Cu3RuO6 (R-3) by r2SCAN meta-GGA → daylight transmittance at a film thickness of 10 nm 35 %, −ε′/ε″ (633 nm) 0.00, R at 633 nm 45 %, polarization contrast in reflectance at 633 nm 5 points, ⟨ε2^inter⟩ (λ = 800–2500 nm) 16.7, spectrally averaged (700–1350 nm) volume-normalised absorption of a small nanosphere in water 6.2 μm² per μm³